First-principles data

amorphous InGaZnO4 of low density (5.24 g/cm³), O atom (bonded to 1 In and 2 Ga; 3.07 Å from the defect) at interstitial H (charge -1; as H on metal; nearest metals In at 1.8 Å, In at 1.9 Å, Zn at 2.6 Å, Ga at 2.8 Å and In at 3.4 Å) by HSE06 on r2SCAN geometries (remark: such values missed their lab check; a learned potential made the glass; usually not the lowest form at this charge; includes a lasting rearrangement of the glass; the sign means little, as η is near 1) -> ¹⁷O QCC (C_Q) -5.12 MHz